Calculations on In7PAs6 (R3, #146) ((11-20)-plane biaxial strain: +3%) with GFN1-xTB (tight binding) yield an energy relative to the unstrained cell of 11.20 meV/atom and a mean in-plane stress, positive in tension of 2.206 GPa.
Calculations on AuCuO (gold copper oxide) (Cmme, #67) (at a pressure of 6 GPa) with DFT (LDA) yield a longest distance from O to its first shell of neighbours of 2.009 Å and a change in volume of -5.394 %.
With LAK, we obtain for a nanosheet of SrBiTe2F an ionization potential of 5.4 eV.
Calculations on Cd2TiSiO6 (Fm-3m, #225) with MACE-MPA-0 (machine-learned potential) yield a volume of 10 Å³ per atom.
With PBE+U, we obtain for Sr3Co2MoO9 (P63/mmc) a lattice constant a of 5.500 Å and a lattice constant c of 13.70 Å.
With MACE-MPA-0 (machine-learned potential), we obtain for intermetallic DyHf2Zr (Pmm2, #25) a volume of 24 Å³ per atom.
With DFT (r2SCAN), we obtain for Ni4GeSi (Pmmn) a density of states within about 0.4 eV of the Fermi level of 0.499 states/eV per atom.
Calculations on dhcp silver (-0.75% axial strain in the [1-100] direction) with MACE-MPA-0 (machine-learned potential) (remark: without LO-TO splitting) yield a highest zone-center phonon frequency of 147 cm⁻¹.
With TPSS, we obtain for ScInO3 (scandium indium oxide) (R3c, #161) ((10-10)-plane biaxial strain: -1.5%) (remark: doubtful) a hole mass (harmonic mean over directions) of 2.127 m_e.
With DFT (LDA), we obtain for In2GaAlO6 (indium gallium aluminum oxide) (P-6m2, #187) an elastic constant C33 of 321.6 GPa, an elastic constant C44 of 108.2 GPa, a Poisson's ratio (Hill average) of 0.314, a longitudinal speed of sound in a polycrystal of 7.109 km/s, a transverse speed of sound in a polycrystal of 3.704 km/s and an elastic Debye temperature of 556.3 K.
With DFT-PBE, we obtain for SiGe2N4 (Pm, #6) a mean distance from the Si site to its 4 nearest neighbours of 1.777 Å.
Calculations on CdHgSe2 (P-4m2) with DFT-PBE yield a volume of 30 Å³ per atom.
Calculations on TiMoN2 (titanium molybdenum nitride) (P3m1, #156) with HSEsol yield a net magnetic moment of 0.1 μB per atom.
Calculations on Ga4Cl7 (gallium chloride) (R-3m, #166) (at a pressure of 4 GPa) with PBE0 yield a calculated band gap of 4.6 eV.
Calculations on CuSbS2 (copper antimony disulfide) (Pnma, #62) with MACE-MPA-0 (machine-learned potential) (remark: doubtful: it includes the strain energy of another functional's geometry) yield a formation energy of -0.2 eV per atom. In experiments on it, the formation enthalpy is -119 kJ/mol, or -0.308 eV/atom (298 K, EMF).
With PET-OMat-S (machine-learned potential), we obtain for rhombohedral vanadium(III) oxide (-2% axial strain in the [1-100] direction) an energy relative to the unstrained cell of 2.341 meV/atom and a uniaxial stress, positive in tension of -3.556 GPa.
With DFT-PBE, we obtain for MgZnO2 (magnesium zinc oxide) (P3m1, #156) (-0.8% axial strain in the [0001] direction) a hole mass (harmonic mean over directions) of 0.980 m_e, an energy relative to the unstrained cell of 0.315 meV/atom and a uniaxial stress, positive in tension of -0.913 GPa.
Calculations on intermetallic Fe4Co3Ni (Im-3m, #229) with DFT-PBE yield a net magnetic moment of 2.1 μB per atom.
Calculations on TiVSi4 (titanium vanadium silicide) (P2/c, #13) (+2% axial strain in the [100] direction) with DFT (r2SCAN) yield a calculated band gap of 0.0 eV.
Calculations on MoReS2Te2 (P-6m2, #187) with DFT (LDA) yield a density of states within about 0.2 eV of the Fermi level of 0.422 states/eV per atom.
With DFT (r2SCAN), we obtain for Zr3N (R-3c) a density of states at the Fermi level of 0.760 states/eV per atom.
Calculations on FeCo2Pt (Cm) (+0.75% uniaxial strain along [001]) with DFT-PBE yield a net magnetic moment of 1.6 μB per atom.
Calculations on MgZn4O5 (magnesium zinc oxide) (I-4, #82) with MACE-MPA-0 (machine-learned potential) yield an elastic constant C44 of 66.10 GPa.
Calculations on AlGaCO (R3m, #160) with DFT-PBEsol yield a volume of 12 Å³ per atom.